## bare Cu(100), ordered monolayer of the alkyne C14H26 (R-C≡CH → RCC* + ½ H2, R = dodecyl), 4.51 molecules per nm², 2 per cell
optB88-vdW on rev-vdW-DF2 geometries results
remark: not checked against measurements
ΔE_rxn per molecule (vs uncoated surface + gas, negative if favourable): -2.27 eV

## bare α-Al2O3(0001), ordered monolayer of the amine C4H11N (R-NH2 → RNH2*, R = butyl), 2.56 molecules per nm², 1 per cell
optB88-vdW on rev-vdW-DF2 geometries results
remark: not checked against measurements
ΔE_rxn per molecule (vs uncoated surface + gas, negative if favourable): -2.42 eV

## clean (-111) surface of monoclinic HfO2, ordered monolayer of the thiol C2H6S (R-SH → RS* + H*, R = ethyl, H* on a surface anion), coverage 4.58 molecules nm⁻², 2 per surface cell
optB88-vdW on rev-vdW-DF2 geometries results
remark: not checked against measurements; protons moved, so the layer isn't quite the equation's product
ΔE_rxn per molecule (vs uncoated surface + gas, negative if favourable): -1.39 eV